DFT results

crystal	theory	remark	electronic dielectric constant	static permittivity εs
a-HfO₂–ZrO₂–TiO₂ (47 mol% HfO₂, 40 mol% ZrO₂, 13 mol% TiO₂)	r²SCAN+rVV10	a learned potential made the glass	4.86	25.8
a-In₂O₃-SnO₂ (molar ratio 58.7:41.3)	r²SCAN+rVV10	a learned potential made the glass	4.47	16.6
a-ZnO–SnO₂–In₂O₃–Ga₂O₃ (41.5 mol% ZnO, 32.7 mol% SnO₂, 13.2 mol% In₂O₃, 12.6 mol% Ga₂O₃)	r²SCAN+rVV10	a learned potential made the glass	4.14	14.1
a-Ge₃₄Te₃₅Se₃₁ (at.%)	r²SCAN+rVV10	a learned potential made the glass	10.9	18.7
a-In₂O₃–Al₂O₃–ZrO₂ (50.4 mol% In₂O₃, 26.5 mol% Al₂O₃, 23 mol% ZrO₂)	r²SCAN+rVV10	a learned potential made the glass	3.98	16.9
a-Si₀.₇₂Ca₀.₂₈O₁.₀₁N₀.₄₇	r²SCAN+rVV10	a learned potential made the glass	2.95	8.13
a-Si₀.₆₅La₀.₃B₀.₀₅O₁.₄₄N₀.₂₅	r²SCAN+rVV10	a learned potential made the glass	3.18	10.8
amorphous Al45Si35Ti13Ba7 oxide	r²SCAN+rVV10	a learned potential made the glass	2.77	7.63